## Li3Ba2NbN4 (001) (No. 15), film 9.6 angstroms in thickness
hybrid DFT (HSE06) results
electron affinity χ: 1.1 eV

## CdIn4As4Se (11-20) (No. 160), film 6.5 angstroms in thickness
DFT (PBEsol) results
electron affinity χ: 4.5 eV